DFT results

formula	symmetry	system	theory	remark	result
polar orthorhombic Hf0.5Zr0.5O2 (space group 29) with cation-site Gd at 6.25% and compensating O vacancies on 1.56% of the O sublattice	-	(001) layer under equibiaxial strain of +1%, one Hf15Zr15Gd2O63 special quasi-random cell, domain-wall-free polarization reversal through the tetragonal phase	r²SCAN+rVV10	the tetragonal structure is no minimum here, so the path may pass by others	mean anion travel with respect to the cation sublattice 0.516 Å; average dynamical charge per anion along the switching path -1.92 e
Cu2O(100) with 5.6 bridging OH per nm² (a model of copper's native oxide)	-	reaction O-H* + AlMe2(OiPr) → O-AlMe2* + iPrOH (AlMe2(OiPr) = isopropoxodimethylaluminium), 1.43 nm² cell	optB88-vdW//r²SCAN+rVV10	r2SCAN+rVV10 missed its lab check on barriers; includes a rearrangement of the surface	activation energy from the adsorbed state 0.53 eV
a-InGaZnO (In:Ga:Zn = 2:1:2)	-	O atom (of a hydroxyl; neighbours In at 2.12 Å (which has 6 O), Zn at 2.15 Å (5 O), In at 2.34 Å (6 O); H at 1.005 Å; 1.0 Å from the defect) at interstitial H (charge +1; as a hydroxyl; nearest metals In at 2.5 Å, In at 2.7 Å, In at 2.8 Å, Zn at 2.8 Å and In at 2.9 Å)	HSE06 on r²SCAN geometries	such values missed their lab check; a learned potential made the glass; includes a lasting rearrangement of the glass	nuclear quadrupole coupling constant C_Q of ¹⁷O -4.02 MHz; quadrupole asymmetry parameter η 0.86
B4V3	Immm, orthorhombic	(011) surface orientation, in-plane transport direction orthogonal to [100], no grain boundaries, purely diffuse surface scattering	r²SCAN + a Boltzmann size-effect model	not checked against measurements; its bulk resistivity comes from a calculation that missed its lab check	ρ_film (5 nm, 295 K) 19.9 μΩ-cm; ρ_film (10 nm, 295 K) 15.3 μΩ-cm; ρ_film (20 nm, 295 K) 12.8 μΩ-cm
hafnia	Pca21, orthorhombic	aluminum–hydrogen complex (Al_Hf–H_i), charge -2, C1 symmetry, local vibrational mode: the highest of 3	r²SCAN	-	Δω_harm (H→D at the defect) -446.8 1/cm; harmonic frequency ratio r = ω(H)/ω(D) for deuterium substitution of the defect's hydrogen 1.398
bixbyite indium(III) oxide	-	tin–vacancy complex (Sn_In–V_In), charge -1, spin 1/2, on the In site with 6 O at a mean 2.18 Å and the In site with 6 O at a mean 2.19 Å, about C1 symmetry, nucleus: Sn with 6 O at 1.99 to 2.15 Å, part of the defect, 5.36 Å from the atom with the most spin	DD-PBE0 on HSE06 geometries	this charge is never the stable one	N↑ − N↓ in the atom's Voronoi cell 0.000 electrons
a free-standing (101) film of 6 cation layers cut from polar orthorhombic (Pca21) ZrO2	-	polar axis c, with 1 × (F⁻ added on the positive face and O replaced by F on the negative face) per 37 Å² cell	r²SCAN+rVV10	not checked against measurements	mean bond length of F bound to 1 cation (at the polarization's negative face) 1.92 Å; mean Bader charge of F bound to 1 cation (at the polarization's negative face) -0.71 e; ⟨dM–O⟩ for μ_3-O at the negative polar surface 2.13 Å; average partial charge (Bader) of O with cation coordination number 3 at the negative polar surface -1.32 e
I⁻ production by DEA to gas-phase InCl2I with InCl2 as the neutral fragment	-	-	PBE0-D3(BJ)//ωB97X-D3(BJ)	not checked against measurements	reaction threshold energy from thermochemistry at 0 K -0.37 eV
decomposition of adsorbed SiIN(C(CH3)(NCH(CH3)2))(CH(CH3)2) to adsorbed SiN(C(CH3)(NCH(CH3)2))(CH(CH3)2) and an adsorbed iodine atom on the Co/Si-terminated (100) surface of CoSi	-	-	harmonic transition-state theory on r²SCAN+rVV10//rev-vdW-DF2	the same calculation in rev-vdW-DF2 missed its lab check on barriers; the slab's lower magnetic state isn't used	log10(kf/s⁻¹) at 200 °C 11.0; log10(kf/s⁻¹) at 300 °C 11.3; log10(kf/s⁻¹) at 400 °C 11.6; log10(k_rev/s⁻¹) at 300 °C, per site at unit coverages 11.6
a-InGaZnO (In:Ga:Zn = 2:1:3)	-	interstitial H (charge -1; with two electrons trapped on metals)	r²SCAN	not checked against measurements; a learned potential made the glass; without the cell's charged background, about 0.2 eV higher per unit of positive charge; with the core hole its sign may differ; most sites may ionize in a larger cell; most sites include a lasting rearrangement of the glass; most sites are probably less stable than at charge +1	defect-induced change in the average initial-state 1s binding energy of the same non-hydroxyl oxygen atoms within 4 Å of the defect (mean across 8 sites) -0.10 eV; initial-state O 1s BE shift (avg. over non-OH O within 4 Å of the defect vs. same atoms without it, min. of 8 sites) -0.21 eV; defect-induced change in the average initial-state 1s binding energy of the same non-hydroxyl oxygen atoms within 4 Å of the defect (maximum across 8 sites) -0.02 eV
scission of surface-bound CCCCC into surface-bound CCCC and a carbon adatom on the Si termination of NiSi2(111)	-	-	r²SCAN+rVV10//rev-vdW-DF2	the same calculation in rev-vdW-DF2 missed its lab check; the surface itself rearranges	barrier height from the adsorbed reactant to the transition state 2.06 eV
MgO	Fm-3m	recoiling Mg atom, bonded to 6 O, 184-atom cell at 0 K, kicked about 3° off [100], 3° from pointing at a bonded neighbour, on a line that passes 0.1 Å from the O atom 2.1 Å ahead, one trajectory after a recoil of 117 eV	r²SCAN molecular dynamics	-	time at which the potential energy reaches its maximum 59.3 fs; distance between the recoiling atom and its original site at the time of maximum PE 3.38 Å; minimum Mg–Mg distance reached in the cell 1.46 Å; closest approach between any magnesium atom and any oxygen atom in the cell 0.87 Å; minimum O–O distance reached in the cell 1.18 Å
hydroxylated α-Al2O3(0001) surface with 15.3 bridging OH groups per nm²	-	band of the O-H stretch of OH bonded to two Al (the higher in wavenumber of 2 such; 3 modes per cell) at the reacting site before the step O-H* + HfI4 → O-HfI3* + HI, in-plane cell area of 1.4 nm²	r²SCAN+rVV10	-	average bond length for the stretching mode 0.957 Å; Cartesian spring constant between the bonded atoms along the internuclear axis 51.1 eV/Å²
Mo in place of one W atom 5.1 Å below the Si-terminated tetragonal WSi2(112) surface	-	-	r²SCAN+rVV10 on rescaled rev-vdW-DF2 geometries	the same calculation in rev-vdW-DF2 missed its lab check on pure metals	reaction energy ΔE for host + Mo(s) → Mo-substituted host + W(s) -0.52 eV
clean Ge(001)-(2×1)	-	reaction C2H2(g) → C2H2* (addition to dangling bonds; one C atom bonds to each site) at neighbouring atoms of two dimers in one row (bare Ge and bare Ge), A = 2.56 nm² per surface cell	rev-vdW-DF2//r²SCAN+rVV10	not checked against measurements	adsorption energy before reaction (negative if bound) -0.40 eV; ΔE_rxn from the separated reactants to the product -0.08 eV
AlCl3 adsorbed on hydroxylated wurtzite ZnO(10-10), with 3.0 terminal OH, 3.0 bridging OH and 3.0 H2O per nm²	-	adsorbed without dissociation, 0.75/nm²	r²SCAN+rVV10	a bond of the surface opens	net Bader charge of the adsorbate 0.12 e; adsorption-induced vacuum level shift 0.95 eV
C15 Rh2Y	-	geometry optimized at the r²SCAN level	r²SCAN with spin–orbit coupling + Boltzmann transport with a constant relaxation time	the same calculation in r2SCAN missed its lab check on Hall coefficients for a constant mean free path	ordinary RH at 295 K (low-field limit, negative if electron-like) 1.43 ×10⁻¹⁰ m³/C
gas-phase dissociative ionization e⁻ + ZnMeF → ZnMe⁺ + F + 2 e⁻	-	-	r²SCAN-D4//ωB97X-D3(BJ)	not checked against measurements	reaction threshold energy from thermochemistry at 0 K 12.93 eV
CH2OH* -> HCHO* + H* on IrSi(011) with Si termination, in the b < a < c setting	-	-	rev-vdW-DF2	not checked against measurements	ΔEr (each adsorbed species calculated separately) -0.67 eV
gas-phase reaction Ir(MeCp)(cod) → Ir(cyclo[CH2CH2CHCHCH2CHCHCH])(MeCp) + H	-	cod: 1,5-cyclooctadiene	ωB97M-V//PBE0-D3(BJ)	not checked against measurements	298 K enthalpy of reaction 384.5 kJ/mol
electron-induced dipolar dissociation of gaseous InF2I into F⁻ and InFI⁺	-	-	PBE0-D3(BJ)//ωB97X-D3(BJ)	not checked against measurements	reaction threshold energy from thermochemistry at 0 K 9.08 eV
Σ5 (110)/(7-10)[001] asymmetric tilt grain boundary in bcc Ta	-	-	LAK + Landauer transport	the same calculation in r2SCAN missed its lab check; may depend on the cell's size	area-normalized resistance 0.913 fΩ m²; 1 − T̄ for electrons incident from the (110) grain (T̄ = mean transmission probability) 59.5 %; 1 − T̄ for electrons incident from the (7-10) grain (T̄ = mean transmission probability) 61.0 %; G/A (Landauer) 0.6598 ×10¹⁵ S/m²
decomposition of chemisorbed or physisorbed Al(CH2CHCH2)Cl2 to surface-bound Al(CH2CHCH2)Cl and Cl on Al/Rh-terminated RhAl(110)	-	-	harmonic transition-state theory on RPBE//rev-vdW-DF2	-	log10(kf/s⁻¹) at 200 °C 11.6; log10(kf/s⁻¹) at 300 °C 11.9; log10(kf/s⁻¹) at 400 °C 12.1; log10(k_rev/s⁻¹) at 300 °C, per site at unit coverages 10.2; log10 γ at 300 °C, γ = reaction probability per gas-surface collision 0.0
SiOCH model surface of methylated a-SiO2 (2.8 Si-CH3/nm², 1.4 OH/nm²)	-	reaction C-H* + RuO4 → C-(RuO4·H)* at a full inhibitor layer of butyltrihydroxysilane (bound by Si(nBu)(OH)3 → SiC4H11O3* + H*; 2.8 per nm²), supercell area 1.45 nm², p_gas = 10 Pa	transition-state theory on HSE06-D3(BJ)//r²SCAN+rVV10	not checked against measurements; an unconfirmed saddle; one patch of a glass that a learned potential made; the slab may have a lower form; with estimated vibrations	log10(k/s⁻¹) from the adsorbed state at 250 °C -1.2